With rev-vdW-DF2, we obtain for CoCl on the Co/Si-terminated (110) surface of CoSi2 a shortest interfacial Co–Si bond, adsorbate Co to surface Si of 2.35 Å, a shortest bond from adsorbate Co to surface Co of 2.57 Å, a shortest interfacial Cl–Si bond, adsorbate Cl to surface Si of 2.48 Å, a shortest interfacial Cl–Co bond, adsorbate Cl to surface Co of 2.50 Å and an intra-adsorbate Co–Cl bond length of 2.38 Å.
Calculations on Co(acac)3 adsorbed on Co/Si-terminated CoSi(100) precovered with 15.4 Si per nm² (1.56 nm² cell, acac: acetylacetonate) with rev-vdW-DF2 (remark: the surface itself rearranges; the layer is metastable) yield a shortest interfacial Co–Si bond, adsorbate Co to surface Si of 2.86 Å, a shortest interfacial C–Si bond, adsorbate C to surface Si of 1.97 Å, a shortest interfacial O–Si bond, adsorbate O to surface Si of 1.82 Å, a longest C–C bond in the adsorbed species of 1.53 Å, a d_max(Co-O) within the adsorbate of 2.16 Å and a d_max(C-O) within the adsorbate of 1.46 Å.